DFT results

## CH₃CH(CH₃)NC(CH₃)(O)NCH(CH₃)CH₃ adsorbate on Cu(111)
rev-vdW-DF2 results
shortest interfacial N–Cu bond, adsorbate N to surface Cu: 1.89 angstrom
shortest interfacial O–Cu bond, adsorbate O to surface Cu: 1.96 angstrom
d_max(C-C) within the adsorbate: 1.54 angstrom
largest C-N bond length inside the adsorbate: 1.49 angstrom
length of the C–O bond in the adsorbed state: 1.44 angstrom